Task: estimate the PBEsol+SOC result for Cu2AlGaSe4 (I-4).
Answer: theoretical E_gap 0.4 eV
In the lab, CuAl0.5Ga0.5Se2 (alloy) shows a band gap of 2.21 eV (single crystal, 10 K, from A exciton series, wavelength-modulated reflectivity).

Q: What does DFT-LDA give for Ba2Cu2Cd2Te5 (P1) (P1 order with 59% unlike pairs) (remark: doubtful: it includes the strain energy of another functional's geometry)?
A: The E_f is -0.7 eV per atom.